Calculated properties

Si-H-terminated α-cristobalite SiO2(101) (4.9 groups/nm²), reaction Si-H* + Hf(NEtMe)4 → Si-NEtMe* + HfH(NEtMe)3 (Hf(NEtMe)4 = tetrakis(ethylmethylamido)hafnium), 1.63 nm² surface unit cell | r2SCAN+rVV10 (remark: not checked against measurements) | reaction energy (from the separated reactants to the adsorbed products) -0.21 eV | reaction energy (from the separated reactants to the separated products) 0.12 eV | desorption energy of the gaseous product 0.33 eV
a-HfO2 slab with 6.7 surface OH per nm², reaction O-H* + HfCpCl3 → O-Hf(C5H5)Cl2* + HCl (HfCpCl3 = trichloro(cyclopentadienyl)hafnium) at a full inhibitor layer of acetylacetone (enol) (bound by Hacac + OH* → C5H7O2* + H2O; 3.3 per nm²), 1.19 nm² surface unit cell | optB88-vdW//r2SCAN+rVV10 (remark: not checked against measurements; a surface atom is drawn up, over an unknown barrier; one patch of a glass that a learned potential made) | reaction energy (from the separated reactants to the separated products) 1.26 eV
Cu(111) (clean surface), reaction Ru(tmm)(CO)3 → Ru(tmm)(CO)2* + CO* (Ru(tmm)(CO)3 = tricarbonyl(trimethylenemethane)ruthenium) at a full inhibitor layer of trichloro(propyl)silane (bound by Si(nPr)Cl3 → SiC3H7Cl2* + Cl*; 2.0 per nm²), less one molecule per cell,, 1.48 nm² supercell, gas pressure 10 Pa | transition-state theory on r2SCAN+rVV10 (remark: not checked against measurements; a higher saddle may lie on the way; the inhibitors move aside, over an unknown barrier; the product can fall back, so it assumes a further step that takes 1 s; with estimated vibrations) | log10 of the net rate per site in s⁻¹, ignoring competing reactions (150 °C) 2.8
bare TiN(100) surface, reaction TiI4 → TiI3* + I* at a full inhibitor layer of aniline (bound by aniline → C6H6N* + ½ H2; 4.5 per nm²), less one molecule per cell,, 1.78 nm² surface unit cell | r2SCAN+rVV10 (remark: not checked against measurements) | reaction energy (from the separated reactants to the adsorbed products) -1.18 eV